Computed values

Q: What does HSE give for the F-P pair (F_O–P_Si) in tetragonal ZrSiO4 (I41/amd) (charge +1, spin 1/2, about Cs symmetry, nucleus: O with 1 Si at 1.64 Å and 2 Zr at 2.15 to 2.29 Å, 2.79 Å from the atom with the most spin, mean of 2 alike) (remark: this charge is never the stable one)?
A: The Fermi contact hyperfine coupling a_iso of ¹⁷O is -21.7 MHz, the anisotropic ¹⁷O hyperfine coupling constant b (A∥ = a + 2b) is -7.99 MHz, the ¹⁷O nuclear quadrupole coupling e²Qq/h is -2.67 MHz, the electric field gradient asymmetry parameter is 0.66, the atomic spin population (Voronoi partitioning) is 0.052 electrons and the local s-channel spin population (PAW-sphere projection) is 0.003 electrons.

Task: estimate the r2SCAN+rVV10 result for Ga/La co-substituted AlN in the layered hexagonal phase, kept flat, with cation-site fractions of 4.17% and 4.17%, respectively (stress-free, one quasi-random Al44Ga2La2N48 cell).
Answer: volume/cation 20.46 Å^3 and c/a ratio 1.278

Q: What does GGA-PBEsol give for the band of the symmetric C-H stretch of CH3 bonded to O (the higher in wavenumber of 2 such; one mode per cell) at the reacting site after the step O-H* + O-Hf(OMe)3* → (O)2Hf(OMe)2* + MeOH (earlier: Hf(OMe)4 monomer binds at O-H and loses OMe as MeOH) on a-SiO2 with 4.1 surface OH sites per nm² (1.5 nm² cell) (remark: one small patch, and a learned potential made the glass; the product may have lower forms)?
A: The average interatomic distance in the bonds that stretch is 1.105 Å.

Task: estimate the rev-vdW-DF2 result for the surface reaction CHCCHCC(ads) → CCCHCC(ads) + H(ads) on Al/Co-terminated CoAl(110) initially covered with 3.3 I adatoms per nm² (0.91 nm² cell) (remark: the barrier may be too high, as the path starts above the reactants' lowest state).
Answer: carbon-hydrogen distance in the activated complex (bond being broken) 1.52 Å, absolute value of the transition-state imaginary frequency, frozen slab 673 cm^-1, net Bader charge of the adsorbate at the transition state -1.81 e and zero-point energy correction to the forward activation energy -0.14 eV

Q: What does r2SCAN+rVV10 give for single Cd atom on freestanding pristine monolayer GaS (remark: not checked against measurements)?
A: The trans-sheet penetration energy barrier measured from the as-landed position is 2.71 eV.

Task: estimate the LAK on r2SCAN geometries result for an O atom (neighbours Ga at 1.77 Å (which has 4 O), Zn at 1.97 Å (3 O), Zn at 2.01 Å (5 O); 2.84 Å from the defect) at interstitial H (charge -1; as H on metal; nearest metals Zn at 1.7 Å, Zn at 1.7 Å, Zn at 3.2 Å, Ga at 3.3 Å and Ga at 3.3 Å) in amorphous Ga-Zn oxide (Ga:Zn = 1:1) (remark: such values missed their lab check; a learned potential made the glass; usually not the lowest form at this charge; the sign means little, as η is near 1).
Answer: ¹⁷O quadrupole coupling constant (C_Q) -3.11 MHz and quadrupolar asymmetry parameter ηQ 0.96

Q: What does ωB97M-V/SMD//B3LYP-D4 give for the fourth transition state in the aqueous cleavage of the Si-Si bond of SiF3-Si(SiH3)2GeH3 (a cluster model of SiGe) by F⁻ (3 further explicit waters, etchant at 1 mol/L, associative path; at this point: 2 H transfers)?
A: The IAO partial charge of the central Si is 2.07 e and the net atomic charge of the leaving Si from IAO population analysis is -0.46 e.

Q: What does r2SCAN ΔSCF on r2SCAN+rVV10 geometries give for a Cl atom (bonded to Si; one of 4 alike) of intact adsorbed SiCl4 on β-Si3N4(10-10) surface with 4.5 NH2 and 4.5 NH groups per nm² (coverage 0.76 per nm²) (remark: its lab check passed, but had no case like this)?
A: The Cl 2p3/2 core ionization energy (relative to the vacuum level of the surface with no adsorbate, calibrated using one experimental peak) is 202.45 eV.

Q: What does RPBE on rescaled r2SCAN geometries give for a self-supporting film (orientation (001), thickness 1.28 nm) of orthorhombic RhSi (Pnma) (16 atomic layers, both faces Si-terminated and cut 0.93 Å above the next Rh layer, 300 K, current along [100]) (remark: not checked against measurements)?
A: The G_ball/W (ΔEF = -0.2 eV) is 2.87 G₀/nm, the G_ball/W (ΔEF = -0.1 eV) is 2.79 G₀/nm, the G_ball/W (ΔEF = +0.1 eV) is 3.60 G₀/nm and the G_ball/W (ΔEF = +0.2 eV) is 3.91 G₀/nm.

Task: estimate the r2SCAN with a full core hole result for an O atom (neighbours In at 2.14 Å (which has 6 O), In at 2.15 Å (5 O), In at 2.15 Å (6 O), In at 2.17 Å (6 O)) in In-Zn-O in the amorphous phase (In:Zn at. ratio 5:1) (defect-free, quenched sample 7, rearranged to a lower form, 1 eV broadening, energy scale calibrated to ZnO's measured peak) (remark: not checked against measurements; a learned potential made the glass).
Answer: O K-edge absorption intensity at the top of peak 1 of 4 (as a cross section) 1.10 Mb, X-ray absorption cross-section σ at the 2nd of 4 O K-edge peaks 0.66 Mb, photoabsorption cross-section σ at the 3rd of 4 O K-edge peaks 0.78 Mb and σ_peak (O K-edge, peak 4 of 4) 0.45 Mb

Task: estimate the rev-vdW-DF2 result for the band of the symmetric Si-C stretch of CH3 bonded to Si (one mode per cell) at the reacting site after the step O-H* + SiMe3Cl → O-SiMe3* + HCl on hydroxylated α-Al2O3(0001), with 15.3 bridging OH per nm² (1.4 nm² cell) (remark: the product may have lower forms).
Answer: average interatomic distance in the bonds that stretch 1.894 Å

Task: estimate the TASK result for H interstitial near the Si(001) interface with HfO2 (0.5 Å into the Si from interface 2, the lower (001) face of Si against HfO2, bonded to 1 O at charge +1, bonded to 2 Hf at charge -1) (remark: one site in one model; shallow levels aren't counted; its depth differs with its charge).
Answer: preferred charge state for a Fermi level at the Si valence-band edge 1 e and stable charge state at the Si CBM -1 e

Task: estimate the B3LYP-D4/C-PCM with 12 explicit outer waters result for [Cd(C2H7NO)2(H2O)2]2+ (solvent: water) (octahedral, singlet, ligand bound by 2 alcohol OH and 2 amine N, protonated at coordinated alcohol O ×2; ligand, in any protonation state: ethanolamine).
Answer: mean Cd–N_amine distance 2.267 Å, mean Cd–OH(alcohol) bond length 2.497 Å, mean cadmium–oxygen distance for inner-sphere water ligands 2.401 Å, number of hydrogen bonds donated to outer-sphere water molecules 7 and number of H-bonds accepted by the solute from the outer waters 4

Task: estimate the harmonic transition-state theory on r2SCAN+rVV10//rev-vdW-DF2 result for the elementary step AlH2(ads) + CuCl(ads) → AlH2Cl(ads) + Cu(ads) on θ-CuAl2(101) (Al/Cu termination) (remark: the same calculation in rev-vdW-DF2 missed its lab check on barriers).
Answer: log10 of the forward rate constant in s⁻¹ at 200 °C, per site at unit coverages 10.0, log10 of the forward rate constant in s⁻¹ at 300 °C, per site at unit coverages 10.5, log10 of the forward rate constant in s⁻¹ at 400 °C, per site at unit coverages 10.8 and log10 of the reverse reaction rate per site in s⁻¹ at unit coverages and 300 °C 9.3

Q: What does r²SCAN give for interstitial hydrogen close to the interface between Al2SiO5 and GaN(0001) (3.3 Å into the amorphous Al2SiO5 from interface 2, the N face, (000-1), of GaN against Al2SiO5, bonded to 1 O at charge +1, bonded to 2 Al at charge -1, Fermi level at the VBM of GaN, against H2 molecules) (remark: one site in one model; not checked against measurements)?
A: The ΔHf (q = +1) is -1.92 eV and the ΔHf (q = 0) is 2.34 eV.

Q: What does HISS give for the H-O pair (H_i–O_i) in beta-Ga2O3 (C2/m) (net spin 1 μB at charge +2 and 0 μB at charge +1) (remark: the pair isn't bound at some charges)?
A: The mass-weighted lattice relaxation ΔQ between the +2 and +1 charge states is 3.08 amu^½ Å and the peak atomic displacement for the +2/+1 charge-state pair is 0.28 Å.

Q: What does r²SCAN give for Ge dopant on the As sublattice at the Ga-core Lomer dislocation (pure edge) in cubic GaAs (F-43m) (Burgers vector 1/2⟨110⟩, line along ⟨110⟩, glide plane (001), core structure: 5/7 ring, one defect per 16.0 Å of line) (remark: this method missed its lab check in Si; may be much too strong, as the cell's other dislocations add to the shear; the clean dislocation would itself be charged; includes the potential of a charged line, which depends on the cell; the crystal between the cell's cores is strongly sheared)?
A: The defect–dislocation binding energy for q = -1, positive for attraction is 0.27 eV.

Q: What does PW6B95-D3(BJ)//ωB97X-D3(BJ) give for the gas-phase insertion MoHCp(CO)3 + SiCl2 → Mo(SiHCl2)Cp(CO)3 (remark: the same calculation in ωB97M-V missed its lab check on activation energies)?
A: The activation enthalpy at 298 K relative to the separated reactants on the singlet surface is 23.9 kJ mol⁻¹.

Task: estimate the PBEsol (partly with r2SCAN force constants) + T-matrix and Boltzmann transport result for a substitutional Ca atom (Ca_C) in cubic diamond (C) (neutral, 1e20 defects/cm³) (remark: the same calculation in r2SCAN missed its lab check; rough, as its electronic state depends on the k-points; the force constants are rough; sensitive to a small gap between the defect's levels).
Answer: mean phonon scattering rate at 4 THz due solely to defect-induced IFC changes 1.2 ns⁻¹, mean phonon scattering rate at 6 THz due solely to defect-induced IFC changes 11 ns⁻¹, mean phonon scattering rate at 8 THz due solely to defect-induced IFC changes 140 ns⁻¹, mean phonon scattering rate at 12 THz due solely to defect-induced IFC changes 180 ns⁻¹, mean phonon scattering rate at 16 THz due solely to defect-induced IFC changes 180 ns⁻¹ and mean phonon scattering rate at 24 THz due solely to defect-induced IFC changes 130 ns⁻¹

Q: What does r²SCAN give for interstitial H near the interfaces of HfO2 over SiO2 on Si(110) (1.2 Å into the Si from interface 1, the upper (110) face of Si against SiO2, bonded to 1 O at charge +1, bonded to 1 Si at charge -1, Fermi level at the VBM of Si, against H2 molecules) (remark: one site in one model; its depth differs with its charge; not checked against measurements)?
A: The ΔHf (q = +1) is 0.48 eV and the ΔHf (q = -1) is 1.54 eV.

Task: estimate the rev-vdW-DF2 result for a single Na adatom on bare TiN(100) (remark: the same calculation in r2SCAN+rVV10 missed its lab check on barriers; the program warned about an electronic state).
Answer: Ed (hopping, easiest direction) 0.093 eV

Q: What does r2SCAN+rVV10//rev-vdW-DF2 give for the reaction 3 HfSi(s) + SiCl4(g) → 2 HfSi2(s) + HfCl4(g) (remark: this method missed its lab check, putting depositions too far uphill)?
A: The ΔE_elec of reaction is -0.95 eV, the ΔG at 200 °C with each gas at 1 bar is -1.13 eV, the ΔG at 300 °C with each gas at 1 bar is -1.16 eV and the ΔG at 400 °C with each gas at 1 bar is -1.19 eV.

Q: What does r2SCAN+rVV10 with HSE06 band edges give for I substituting for S (I_S) in stibnite Sb2S3 (Pnma) (on the 4c site with 3 Sb neighbours at a mean 2.63 Å) (remark: this method missed its lab check)?
A: The highest thermodynamically stable charge state is 1 e and the lowest thermodynamically stable charge state is -1 e.

Task: estimate the r2SCAN ΔSCF result for a Ga atom (with a share of the trapped electrons; neighbours O at 1.85, 2.00 and 2.00 Å; nearest metal In at 2.67 Å; 3.93 Å from the defect) at interstitial H (charge -1; as a hydroxyl; nearest metals Zn at 2.5 Å, Zn at 2.6 Å, Zn at 2.6 Å, Zn at 2.6 Å and In at 2.7 Å) in amorphous In-Ga-Zn oxide (In:Ga:Zn = 1:1:2) (remark: not checked against measurements; a learned potential made the glass; it may ionize in a larger cell; metals trap two of the electrons, and in HSE06 such forms are almost never as stable as charge +1; includes a lasting rearrangement of the glass; without the cell's charged background, about 0.2 eV higher per unit of positive charge).
Answer: Ga 2p XPS binding energy shift vs. the mean over Ga atoms in the defect-free film -0.58 eV

Task: estimate the HSE06 on r2SCAN geometries result for an extra W atom in amorphous GeSe (charge +4, Fermi level at mid-gap, mean over cells' lowest sites) (remark: not checked against measurements; a learned potential made the glass).
Answer: solution energy (atomic W reference) -4.98 eV

Q: What does HSE06 on r2SCAN geometries give for an O atom (bonded to 1 In and 3 Zn; 3.64 Å from the defect) at interstitial H (charge +1; as a hydroxyl; nearest metals Zn at 2.4 Å, Zn at 2.4 Å, Zn at 2.5 Å, Zn at 2.5 Å and In at 3.0 Å) in In-Zn-O in the amorphous phase (In:Zn at. ratio 1:3) (remark: such values missed their lab check; a learned potential made the glass; includes a lasting rearrangement of the glass; the sign means little, as η is near 1)?
A: The ¹⁷O quadrupole coupling constant (C_Q) is 1.65 MHz.

Q: What does HSE06 + one-dimensional multiphonon theory give for C substituting for O (C_O) in rutile SnO2 (P42/mnm) (net spin 0 μB at charge 0 and 1 μB at charge -1) (remark: one charge is never the lowest (negative U); a lower electronic state was found; other routes probably dominate; such values missed their lab check badly, and real capture can be far faster)?
A: The electron capture cross section by direct multiphonon emission at room temperature for the defect in charge state 0 is 2.4e-19 cm², the electron capture cross section by direct multiphonon emission at 150 K for the defect in charge state 0 is 4e-19 cm², the electron capture cross section by direct multiphonon emission at 450 K for the defect in charge state 0 is 1.7e-19 cm², the direct multiphonon rate coefficient for electron capture at room temperature into the defect with initial charge q = 0 is 6e-12 cm³/s, the activation energy of the electron capture cross-section near 300 K, charge state 0 is -0.02 eV and the σp(T = 300 K) for direct multiphonon capture of a hole at a defect of charge -1 is 1.5e-18 cm².

Q: What does ωB97X-D3(BJ) give for the product complex of the gas-phase ligand exchange Sn(N(CH3)2)4 + BH3 → SnH(N(CH3)2)3 + BH2N(CH3)2 (singlet)?
A: The r_B–N (bond formed during the reaction) is 1.57 Å and the B–N Mayer BO (bond made in the reaction) is 0.82.

Q: What does HSE give for the O-decorated N vacancy close to the interface of Si3N4 on Si(001) (0.3 Å into the amorphous Si3N4 from interface 1) (remark: one site in one model; the defect moves or rebonds away from this site; includes a wider rearrangement of the stack; not checked against measurements)?
A: The binding energy of O relative to a free O atom (positive if bound), charge state -1 before and after binding is 7.06 eV.

Task: estimate the r2SCAN+rVV10+SOC result for Pb-for-Sn substitution in a freestanding 1T-phase SnSe2 monolayer (remark: such values missed their lab check).
Answer: (+2/+1) charge transition level above the VBM -0.29 eV, (+2/+1) charge transition level below the CBM 1.36 eV, ε(+2/+1) − E_vac -6.58 eV, (+1/0) charge transition level above the VBM -0.55 eV, (+1/0) charge transition level below the CBM 1.63 eV and ε(+1/0) − E_vac -6.85 eV

Task: estimate the PBEsol (partly with r2SCAN force constants) + T-matrix and Boltzmann transport result for Ag substituting for Si (Ag_Si) in 4H-SiC (P63mc) (4H polytype, hexagonal (h) Si site, charge -1, 2 unpaired electrons, no free-carrier scattering, 1e20 defects/cm³) (remark: the same calculation in r2SCAN missed its lab check on dopants that give free carriers; the defect's scattering is probably a little low; leaves out scattering by the defect's spin or reorientation; rough, as its electronic state depends on the k-points; the force constants are rough; sensitive to a small gap between the defect's levels).
Answer: mean phonon scattering rate at 2 THz due solely to defect-induced IFC changes 1.4 ns⁻¹, mean phonon scattering rate at 3 THz due solely to defect-induced IFC changes 8.8 ns⁻¹, mean phonon scattering rate at 4 THz due solely to defect-induced IFC changes 47 ns⁻¹, mean phonon scattering rate at 6 THz due solely to defect-induced IFC changes 290 ns⁻¹, mean phonon scattering rate at 8 THz due solely to defect-induced IFC changes 180 ns⁻¹ and mean phonon scattering rate at 12 THz due solely to defect-induced IFC changes 140 ns⁻¹

Q: What does r2SCAN+rVV10 give for one N2 molecule in vitreous Ta3N5 (at one cell's lowest site, centred 2.54 Å from the nearest atom of the undisturbed glass, closest contact N to Ta 2.33 Å, at rest) (remark: a learned potential made the glass; bonds of the glass change; for the intact gas, which may also react with the glass)?
A: The QTAIM charge of the molecule is -0.18 e, the separation of the bonded atoms in the molecule is 1.118 Å, the maximum displacement magnitude among the glass matrix atoms is 0.41 Å and the strain energy stored in the glass is 0.43 eV.